Simulation summary

OsZrSb [F-43m] by r2SCAN → bulk modulus 159 GPa
RhSr3 [C2/m] by r2SCAN → resistivity at 300 K 22 μΩ cm
Ga3Ni2Ca3 [Cmcm] by r2SCAN → width of the hyperbolic range of photon energy 0.00 eV, chroma C* 5, lightness L* 81, redness a* -1, yellowness b* 5, least plasma energy over polarisations 1.54 eV
PtBe2O3 [P4_2/mmc] by r2SCAN → net moment 0.0 μB per atom
SmLaO2Te [I4mm], temperature: 300 by r2SCAN → lattice thermal conductivity along c at 300 K by the Boltzmann equation in r2SCAN 3.26 W/(m K), rise in the lattice thermal conductivity in r2SCAN at 300 K with one isotope of each element 2.3 %
Pt7PdS8 [P-4], temperature: 300 by r2SCAN → lattice thermal conductivity along c at 300 K by the Boltzmann equation in r2SCAN 25.15 W/(m K), rise in the lattice thermal conductivity in r2SCAN at 300 K with one isotope of each element 8.3 %
ZrAuGa [F-43m] by r2SCAN → shear modulus 54 GPa, Young's modulus 143 GPa
rutile-type zirconium dioxide [P4_2/mnm] by r2SCAN+rVV10 → shear modulus 99 GPa, Young's modulus 257 GPa [experimental value: ZrO2 (baddeleyite, P21/c): shear modulus 97 GPa; ZrO2 (phase not stated): Young's modulus 190 GPa (298 K)]
ZnAl2 [P4/nmm] by r2SCAN+rVV10 → ratio of the second-greatest to the greatest of the three principal plasma energies 1, share of sunlight that a flat surface absorbs 12 %, transmittance of daylight through a film 10 nm thick 7 %, plasmonic quality −ε1/ε2 at 633 nm 0.80, reflectance at 633 nm 79 %, contrast of the reflectance between polarisations at 633 nm 4 points
BiTh3Te2 [P-3m1] by PBEsol → logarithmic mean energy of the phonons that couple 11.1 meV, product of λ and the phonons' mean square energy 25 meV²
CuAu-ordered GaAlN2 [P-4m2], temperature: 300, grain: 20 by r2SCAN → lattice thermal conductivity in its best direction at 300 K by the Boltzmann equation in r2SCAN 158.55 W/(m K), mean lattice thermal conductivity with one isotope of each element at 300 K by the Boltzmann equation in r2SCAN 154.84 W/(m K), share of the heat-carrying phonons' scattering that is by four-phonon collisions at 300 K by the Boltzmann equation in r2SCAN 2.0 %, free path beyond which half of the heat is carried at 300 K by the Boltzmann equation in r2SCAN 326.2 nm, lattice thermal conductivity along a at 300 K by the Boltzmann equation in r2SCAN 158.55 W/(m K), lattice thermal conductivity along b at 300 K by the Boltzmann equation in r2SCAN 158.55 W/(m K)
GaBa3N3 [P2_1/c] by HSEsol → volume 19 Å³ per atom
V7SbO20 [P1] by HSE06 → theoretical band gap 2.8 eV
Na2NbSe3 [C2/m] by r2SCAN+rVV10 → net moment 0.0 μB per atom
CaGaB2O5(OH) [Pna21] by r2SCAN → net moment 0.0 μB per atom
RuIr2ZnGa2Ge2 [Pnna], (102) surface by r2SCAN → surface energy 1.7 J/m²